A (010) film of PbS2 (about 10 Å thick, with Mn for the outermost Pb) was studied in GGA-PBEsol, where its net magnetization equals 1.07 μ_B/atom.